Simulation summary

We ran r2SCAN on TaWCr2 (space group Fm-3m) and found that its intraband plasma frequency is 6.18 eV, its rms electron group velocity at EF is 6.00 ×10⁵ m/s and its bulk resistivity × electron mean free path is 8.19 ×10⁻¹⁶ Ω m².
We ran r2SCAN+rVV10 on Bi2In2Ba2Sb (space group #12) and found that its intraband plasma frequency is 4.16 eV, its rms electron group velocity at EF is 8.87 ×10⁵ m/s, its bulk resistivity × electron mean free path is 27.0 ×10⁻¹⁶ Ω m², its smallest intraband plasma frequency is 1.07 eV, its maximum plasma frequency is 5.11 eV and its ρ0λ along the best axis is 18.0 ×10⁻¹⁶ Ω m².
When Zr2AuGa (space group P4/mmm) is calculated with r2SCAN, the intraband plasma frequency is 4.93 eV, the rms electron group velocity at EF is 4.51 ×10⁵ m/s, the bulk resistivity × electron mean free path is 10.1 ×10⁻¹⁶ Ω m², the smallest intraband plasma frequency is 3.54 eV, the maximum plasma frequency is 5.49 eV and the ρ0λ along the best axis is 7.82 ×10⁻¹⁶ Ω m².
We ran r2SCAN on Al3Pd2FeTi3 (space group #189) and found that its intraband plasma frequency is 2.44 eV, its rms electron group velocity at EF is 2.75 ×10⁵ m/s, its bulk resistivity × electron mean free path is 24.3 ×10⁻¹⁶ Ω m², its smallest intraband plasma frequency is 1.70 eV, its maximum plasma frequency is 3.47 eV and its ρ0λ along the best axis is 12.4 ×10⁻¹⁶ Ω m².
When Pd5AuP2 (space group Immm) is calculated with r2SCAN, the intraband plasma frequency is 4.00 eV, the rms electron group velocity at EF is 4.85 ×10⁵ m/s, the bulk resistivity × electron mean free path is 16.7 ×10⁻¹⁶ Ω m², the smallest intraband plasma frequency is 3.92 eV, the maximum plasma frequency is 4.13 eV and the ρ0λ along the best axis is 15.0 ×10⁻¹⁶ Ω m².
When Al4Pd6Ca (space group #187) is calculated with r2SCAN, the intraband plasma frequency is 3.99 eV, the rms electron group velocity at EF is 5.94 ×10⁵ m/s, the bulk resistivity × electron mean free path is 19.9 ×10⁻¹⁶ Ω m², the smallest intraband plasma frequency is 3.93 eV, the maximum plasma frequency is 4.02 eV and the ρ0λ along the best axis is 18.0 ×10⁻¹⁶ Ω m².
When Au3MgSc2 (space group #164) is calculated with r2SCAN, the intraband plasma frequency is 4.67 eV, the rms electron group velocity at EF is 5.59 ×10⁵ m/s, the bulk resistivity × electron mean free path is 13.4 ×10⁻¹⁶ Ω m², the smallest intraband plasma frequency is 4.35 eV, the maximum plasma frequency is 4.82 eV and the ρ0λ along the best axis is 12.7 ×10⁻¹⁶ Ω m².
When Cu3Sr2O2Se2 (space group #139) is calculated with r2SCAN, the intraband plasma frequency is 1.26 eV, the rms electron group velocity at EF is 2.11 ×10⁵ m/s, the bulk resistivity × electron mean free path is 72.1 ×10⁻¹⁶ Ω m², the smallest intraband plasma frequency is 0.13 eV, the maximum plasma frequency is 1.54 eV and the ρ0λ along the best axis is 48.3 ×10⁻¹⁶ Ω m².
When Rh3Mg2O8 (space group #12) is calculated with r2SCAN, the intraband plasma frequency is 1.31 eV, the rms electron group velocity at EF is 1.44 ×10⁵ m/s, the bulk resistivity × electron mean free path is 44.3 ×10⁻¹⁶ Ω m², the smallest intraband plasma frequency is 0.27 eV, the maximum plasma frequency is 2.10 eV and the ρ0λ along the best axis is 17.5 ×10⁻¹⁶ Ω m².
When AlNaSi (space group #129) is calculated with r2SCAN, the intraband plasma frequency is 1.62 eV, the rms electron group velocity at EF is 3.86 ×10⁵ m/s, the bulk resistivity × electron mean free path is 84.9 ×10⁻¹⁶ Ω m², the smallest intraband plasma frequency is 0.30 eV, the maximum plasma frequency is 1.97 eV and the ρ0λ along the best axis is 58.3 ×10⁻¹⁶ Ω m².
When Pd2GeAs (space group #26) is calculated with r2SCAN, the intraband plasma frequency is 4.88 eV, the rms electron group velocity at EF is 6.03 ×10⁵ m/s, the bulk resistivity × electron mean free path is 13.1 ×10⁻¹⁶ Ω m², the smallest intraband plasma frequency is 4.46 eV, the maximum plasma frequency is 5.48 eV and the ρ0λ along the best axis is 10.5 ×10⁻¹⁶ Ω m².
We ran r2SCAN on InMg6Ba2 (space group #12) and found that its intraband plasma frequency is 3.31 eV, its rms electron group velocity at EF is 4.81 ×10⁵ m/s, its bulk resistivity × electron mean free path is 23.4 ×10⁻¹⁶ Ω m², its smallest intraband plasma frequency is 3.21 eV, its maximum plasma frequency is 3.43 eV and its ρ0λ along the best axis is 21.2 ×10⁻¹⁶ Ω m².
We ran r2SCAN on Al5Ga4Zn2 (space group #2) and found that its intraband plasma frequency is 8.22 eV, its rms electron group velocity at EF is 11.4 ×10⁵ m/s, its bulk resistivity × electron mean free path is 8.91 ×10⁻¹⁶ Ω m², its smallest intraband plasma frequency is 7.59 eV, its maximum plasma frequency is 8.63 eV and its ρ0λ along the best axis is 8.39 ×10⁻¹⁶ Ω m².
When YBaSi4 (space group #55) is calculated with r2SCAN, the intraband plasma frequency is 2.34 eV, the rms electron group velocity at EF is 3.38 ×10⁵ m/s, the bulk resistivity × electron mean free path is 34.2 ×10⁻¹⁶ Ω m², the smallest intraband plasma frequency is 2.08 eV, the maximum plasma frequency is 2.49 eV and the ρ0λ along the best axis is 30.8 ×10⁻¹⁶ Ω m².
We ran r2SCAN on NbLaPO (space group #129) and found that its intraband plasma frequency is 3.18 eV, its rms electron group velocity at EF is 4.02 ×10⁵ m/s, its bulk resistivity × electron mean free path is 24.1 ×10⁻¹⁶ Ω m², its smallest intraband plasma frequency is 0.60 eV, its maximum plasma frequency is 3.87 eV and its ρ0λ along the best axis is 16.6 ×10⁻¹⁶ Ω m².
When SnCu4Hf (space group #216) is calculated with r2SCAN, the intraband plasma frequency is 3.95 eV, the rms electron group velocity at EF is 3.53 ×10⁵ m/s and the bulk resistivity × electron mean free path is 12.0 ×10⁻¹⁶ Ω m².